{"formula": "SrTeS₂", "sg": "C2/c", "xc": "r2SCAN+rVV10 shifted to the HSE06 gap", "static refractive index n(0)": 2.72, "high-frequency dielectric constant": 7.40, "refractive index at a wavelength of 589 nm": 2.96, "birefringence Δn at long wavelengths": 0.931, "refractive-index anisotropy at 589 nm": 1.202, "lowest photon energy with direct absorption coefficient α_dir ≥ 1 μm⁻¹ [eV]": 1.61}
{"formula": "W₃MoTe₂Se₆", "sg": "P3m1", "xc": "r2SCAN+rVV10 shifted to the HSE06 gap", "static refractive index n(0)": 3.65, "high-frequency dielectric constant": 13.3, "refractive index at a wavelength of 589 nm": 4.24, "birefringence Δn at long wavelengths": 0.745, "refractive-index anisotropy at 589 nm": 1.049, "lowest photon energy with direct absorption coefficient α_dir ≥ 1 μm⁻¹ [eV]": 1.47}
{"formula": "Rb4NaI5", "sg": "R-3m", "xc": "r2SCAN+rVV10 shifted to the HSE06 gap", "static refractive index n(0)": 1.73, "high-frequency dielectric constant": 2.99, "refractive index at a wavelength of 589 nm": 1.77, "birefringence Δn at long wavelengths": 0.004, "refractive-index anisotropy at 589 nm": 0.005, "Abbe number": 27}
{"formula": "CsLiTeBr₆", "sg": "P312", "xc": "r2SCAN+rVV10 shifted to the HSE06 gap", "static refractive index n(0)": 2.06, "high-frequency dielectric constant": 4.25, "refractive index at a wavelength of 589 nm": 2.23, "birefringence Δn at long wavelengths": 0.034, "refractive-index anisotropy at 589 nm": 0.059, "Abbe number": 7.3}
{"formula": "strontium niobium oxynitride (SrNbO₂N)", "sg": "P4mm", "xc": "r2SCAN shifted to the HSE06 gap", "static refractive index n(0)": 2.19, "high-frequency dielectric constant": 4.82, "refractive index at a wavelength of 589 nm": 2.26, "birefringence Δn at long wavelengths": 0.253, "refractive-index anisotropy at 589 nm": 0.276, "Abbe number": 26}
{"formula": "GaAsSeS₃", "sg": "P1", "xc": "r2SCAN+rVV10 shifted to the HSE06 gap", "static refractive index n(0)": 2.49, "high-frequency dielectric constant": 6.22, "refractive index at a wavelength of 589 nm": 2.67, "birefringence Δn at long wavelengths": 0.090, "refractive-index anisotropy at 589 nm": 0.094, "lowest photon energy with direct absorption coefficient α_dir ≥ 1 μm⁻¹ [eV]": 2.90}
{"formula": "MnSn2F11", "sg": "C2", "xc": "r2SCAN+U shifted to the HSE06 gap", "static refractive index n(0)": 1.55, "high-frequency dielectric constant": 2.41, "refractive index at a wavelength of 589 nm": 1.58, "birefringence Δn at long wavelengths": 0.060, "refractive-index anisotropy at 589 nm": 0.068, "Abbe number": 27}
{"formula": "Ba₂LaCu₅S₆", "sg": "C2/m", "xc": "r2SCAN shifted to the HSE06 gap", "static refractive index n(0)": 2.59, "high-frequency dielectric constant": 6.73, "refractive index at a wavelength of 589 nm": 2.85, "birefringence Δn at long wavelengths": 0.089, "refractive-index anisotropy at 589 nm": 0.106, "lowest photon energy with direct absorption coefficient α_dir ≥ 1 μm⁻¹ [eV]": 2.36}
{"formula": "PdC₈O₂N₂H₁₀I₂", "sg": "P-1", "xc": "r2SCAN+rVV10 shifted to the HSE06 gap", "static refractive index n(0)": 1.87, "high-frequency dielectric constant": 3.50, "refractive index at a wavelength of 589 nm": 1.93, "birefringence Δn at long wavelengths": 0.165, "refractive-index anisotropy at 589 nm": 0.224, "Abbe number": 18}
{"formula": "CrVS₃", "sg": "R-3", "xc": "r2SCAN shifted to the HSE06 gap", "static refractive index n(0)": 3.46, "high-frequency dielectric constant": 12.0, "refractive index at a wavelength of 589 nm": 3.66, "birefringence Δn at long wavelengths": 0.442, "refractive-index anisotropy at 589 nm": 0.774, "lowest photon energy with direct absorption coefficient α_dir ≥ 1 μm⁻¹ [eV]": 1.52}
{"formula": "silver indium telluride (AgInTe₂)", "sg": "I-42d", "xc": "r2SCAN+rVV10 shifted to the HSE06 gap", "static refractive index n(0)": 3.01, "high-frequency dielectric constant": 9.04, "refractive index at a wavelength of 589 nm": 3.57, "birefringence Δn at long wavelengths": 0.008, "refractive-index anisotropy at 589 nm": 0.032, "lowest photon energy with direct absorption coefficient α_dir ≥ 1 μm⁻¹ [eV]": 1.09, "experiment": "refractive index = 3.4 (chalcopyrite), electronic permittivity = 6.48 (300 K, E perpendicular to [111])"}
{"formula": "Bi₂NiSnO₆", "sg": "P2₁/c", "xc": "r2SCAN+U shifted to the HSE06 gap", "static refractive index n(0)": 2.36, "high-frequency dielectric constant": 5.57, "refractive index at a wavelength of 589 nm": 2.45, "birefringence Δn at long wavelengths": 0.038, "refractive-index anisotropy at 589 nm": 0.041, "Abbe number": 20}
{"formula": "Cs2KMn2Cl7", "sg": "I4/mmm", "xc": "r2SCAN+U+rVV10 shifted to the HSE06 gap", "static refractive index n(0)": 1.72, "high-frequency dielectric constant": 2.95, "refractive index at a wavelength of 589 nm": 1.74, "birefringence Δn at long wavelengths": 0.001, "refractive-index anisotropy at 589 nm": 0.001, "Abbe number": 40}
{"formula": "C10H17N3O4", "sg": "P21", "xc": "r2SCAN+rVV10 shifted to the HSE06 gap", "static refractive index n(0)": 1.62, "high-frequency dielectric constant": 2.63, "refractive index at a wavelength of 589 nm": 1.64, "birefringence Δn at long wavelengths": 0.091, "refractive-index anisotropy at 589 nm": 0.099, "Abbe number": 55}
{"formula": "Sr₂CuRuO₆", "sg": "C2/m", "xc": "r2SCAN shifted to the HSE06 gap", "static refractive index n(0)": 3.43, "high-frequency dielectric constant": 11.8, "refractive index at a wavelength of 589 nm": 2.71, "birefringence Δn at long wavelengths": 0.401, "refractive-index anisotropy at 589 nm": 1.575, "lowest photon energy with direct absorption coefficient α_dir ≥ 1 μm⁻¹ [eV]": 1.42}
{"formula": "RbHS₂O₇", "sg": "P2₁/c", "xc": "r2SCAN shifted to the HSE06 gap", "static refractive index n(0)": 1.53, "high-frequency dielectric constant": 2.33, "refractive index at a wavelength of 589 nm": 1.54, "birefringence Δn at long wavelengths": 0.030, "refractive-index anisotropy at 589 nm": 0.031, "Abbe number": 80}
{"formula": "Y2GeAt2", "sg": "R-3m", "xc": "r2SCAN shifted to the HSE06 gap + spin-orbit coupling", "static refractive index n(0)": 3.35, "high-frequency dielectric constant": 11.2, "refractive index at a wavelength of 589 nm": 2.58, "birefringence Δn at long wavelengths": 0.607, "refractive-index anisotropy at 589 nm": 1.382, "lowest photon energy with direct absorption coefficient α_dir ≥ 1 μm⁻¹ [eV]": 1.00}
{"formula": "Li₄US₅", "sg": "I4/m", "xc": "r2SCAN shifted to the HSE06 gap + spin-orbit coupling", "static refractive index n(0)": 2.66, "high-frequency dielectric constant": 7.10, "refractive index at a wavelength of 589 nm": 2.87, "birefringence Δn at long wavelengths": 0.013, "refractive-index anisotropy at 589 nm": 0.087, "lowest photon energy with direct absorption coefficient α_dir ≥ 1 μm⁻¹ [eV]": 1.87}
{"formula": "SrZnPoO₅", "sg": "C2/c", "xc": "r2SCAN shifted to the HSE06 gap", "static refractive index n(0)": 2.09, "high-frequency dielectric constant": 4.38, "refractive index at a wavelength of 589 nm": 2.30, "birefringence Δn at long wavelengths": 0.131, "refractive-index anisotropy at 589 nm": 0.189, "lowest photon energy with direct absorption coefficient α_dir ≥ 1 μm⁻¹ [eV]": 2.32}
{"formula": "Mn(OH)Br", "sg": "C2/m", "xc": "r2SCAN+U+rVV10 shifted to the HSE06 gap", "static refractive index n(0)": 1.86, "high-frequency dielectric constant": 3.47, "refractive index at a wavelength of 589 nm": 1.90, "birefringence Δn at long wavelengths": 0.028, "refractive-index anisotropy at 589 nm": 0.032, "Abbe number": 35}
{"formula": "CuMn5Cl12", "sg": "C2/m", "xc": "r2SCAN+U+rVV10 shifted to the HSE06 gap", "static refractive index n(0)": 1.85, "high-frequency dielectric constant": 3.44, "refractive index at a wavelength of 589 nm": 2.06, "birefringence Δn at long wavelengths": 0.134, "refractive-index anisotropy at 589 nm": 0.408, "lowest photon energy with direct absorption coefficient α_dir ≥ 1 μm⁻¹ [eV]": 2.11}
{"formula": "C₆H₁₆B₁₀", "sg": "P-1", "xc": "r2SCAN+rVV10 shifted to the HSE06 gap", "static refractive index n(0)": 1.76, "high-frequency dielectric constant": 3.08, "refractive index at a wavelength of 589 nm": 1.78, "birefringence Δn at long wavelengths": 0.085, "refractive-index anisotropy at 589 nm": 0.096, "Abbe number": 42}
{"formula": "La3MnAlS7", "sg": "P63", "xc": "r2SCAN shifted to the HSE06 gap", "static refractive index n(0)": 2.45, "high-frequency dielectric constant": 6.00, "refractive index at a wavelength of 589 nm": 2.59, "birefringence Δn at long wavelengths": 0.009, "refractive-index anisotropy at 589 nm": 0.001, "Abbe number": 13}
{"formula": "GaRhTaO6", "sg": "P42nm", "xc": "r2SCAN shifted to the HSE06 gap", "static refractive index n(0)": 2.59, "high-frequency dielectric constant": 6.71, "refractive index at a wavelength of 589 nm": 3.61, "birefringence Δn at long wavelengths": 0.010, "refractive-index anisotropy at 589 nm": 0.570, "lowest photon energy with direct absorption coefficient α_dir ≥ 1 μm⁻¹ [eV]": 1.74}